amorphous SiO2 surface bearing 4.1 OH groups per nm², reaction PhSH → SPh* + H* (by S-H scission, opening one of the surface's Si-O bonds; PhSH = benzenethiol), in-plane cell area 1.45 nm² | r2SCAN+rVV10 (remark: one patch of a glass that a learned potential made; the slab has a lower form) | length of the new H-O bond in the product: 0.97 Å | length of the new S-Si bond in the product: 2.18 Å